First-principles data

PbSi$_2$C$_3$ (Imm2), Ga$_{Si}$ defect, 1 out of 10 / PBEsol+D3(BJ) (remark: doubtful: it includes the strain energy of another functional's geometry) / substitution energy 2.27 eV
ZrSnSe$_4$ (P$\bar{3}$m1), Ga$_{Sn}$ defect, 1 out of 4 / r2SCAN+D3(BJ) / substitution energy 0.72 eV
rock-salt CaSe (Fm$\bar{3}$m), Bi$_{Ca}$ defect, 1 out of 16 / DFT-r2SCAN / substitution energy 5.73 eV
InGa$_2$AlAs$_4$ (R3m), Ru$_{Ga}$ defect (site 1 of 4), 1 out of 12 / PET-OMat-S+D3(BJ) (machine-learned potential) / substitution energy 2.20 eV